[a learned potential, quasi-harmonic to first order, on a structure that the potential relaxed and DFT didn't] Be2SiO4 (R-3): direction-averaged linear CTE at 300 K (MLIP) = 2.8 ×10⁻⁶ K⁻¹, mean α_L (ML potential, 300–1000 K) = 5.3 ×10⁻⁶ K⁻¹, mean Grüneisen constant at 300 K using a machine-learned force field = 0.62, thermal pressure coefficient αK_T at 300 K (MLIP) = 1.58 MPa/K, linear thermal expansion coefficient along the a axis at 300 K from a machine-learning potential = 2.5 ×10⁻⁶ K⁻¹, MLIP-predicted axial thermal expansion coefficient α_b at 300 K = 2.5 ×10⁻⁶ K⁻¹; vs measured: linear thermal expansion coefficient = 6.39 10⁻⁶/K (phenacite), Grüneisen parameter = 1.02 (phenacite, high-temperature limit, thermal expansion), linear thermal expansion coefficient = 5.2 10⁻⁶/K (phenakite, in the basal plane, mean up to 690 C)